DFT results

When orthorhombic Y₂Fe₅Ni₅ (Amm2) ((001) plane strained biaxially by +3%) is calculated with DFT-PBE (remark: doubtful), the energy relative to the unstrained cell is 16.84 meV/atom.
When trigonal WMoSe₃Te (P3m1) (-0.75% uniaxial deformation along [11̄00]) is calculated with PET-OMat-S+D3(BJ) (machine-learned potential), the energy relative to the unstrained cell is 0.588 meV/atom and the uniaxial stress, positive in tension is -1.184 GPa.
When orthorhombic InGaSe₂ (I222) (+1.5% biaxial (001) strain at constant perpendicular cell length) is calculated with DFT-PBEsol, the energy relative to the unstrained cell is 2.558 meV/atom and the mean in-plane stress, positive in tension is 1.183 GPa.
We ran DFT-PBEsol on trigonal AuCu₅I₆ (P3m1) ((112̄0) plane strained biaxially by -2%) (remark: doubtful) and found that its energy relative to the unstrained cell is 4.565 meV/atom.
We ran PET-MAD-S 1.6 (machine-learned potential) on monoclinic HfZr₄NbN₆ (Cm) ((001) plane strained biaxially by -3%) and found that its energy relative to the unstrained cell is 34.69 meV/atom and its mean in-plane stress, positive in tension is -16.48 GPa.
We ran DFT (LDA) on monoclinic MgCdZn₂Te₄ (Cm) ((001) plane strained biaxially by -0.75%) and found that its energy relative to the unstrained cell is 0.763 meV/atom and its mean in-plane stress, positive in tension is -0.515 GPa.
When tetragonal Ti₂NbC₂N (I4mm) (-4.5% uniaxial deformation along [100]) is calculated with PET-OMAD-S (machine-learned potential), the energy relative to the unstrained cell is 28.48 meV/atom and the uniaxial stress, positive in tension is -20.51 GPa.
When hexagonal WSiC₂ (P6₃mc) ((112̄0) plane strained biaxially by -3%) is calculated with PET-OMat-S (machine-learned potential), the energy relative to the unstrained cell is 27.68 meV/atom and the mean in-plane stress, positive in tension is -12.62 GPa.